monoclinic HfO2 in P21/c, interstitial H next to interstitial O, charge 0, spin 1/2, about C1 symmetry, nucleus: Hf with 8 O at 2.04 to 2.30 Å, 2.18 Å from the atom with the most spin
functional: HSE06 hybrid DFT
remark: this charge is never the stable one; the isotropic part lacks core polarization
principal ¹⁷⁷Hf hyperfine value (smallest in size): -22.9 MHz
principal ¹⁷⁷Hf hyperfine value (middle in size): -23.6 MHz
principal ¹⁷⁷Hf hyperfine value (largest in size): -26.0 MHz